Simulation summary

crystal & symmetry & case & functional & charge-state -1 relaxation volume, Fermi level pinned to the valence band edge [Å^3] & trace of the relaxation volume tensor for q = -1, E$_F$ at the CBM [Å^3] & dΔE_f/dε for (001) in-plane biaxial strain (positive in tension), q = -1, ε$_F$ = 0 at the VBM [meV/%] & rate of change of formation energy with axial tensile strain, stress applied along [110] only, charge -1, electron chemical potential at the valence band maximum [meV/%] \\
\hline
diamond cubic Si & Fd-3m & Tc on Si's site, in its lowest form at each charge & DD-r2SCAN & -0.4 & 2.3 & 3 & 1 \\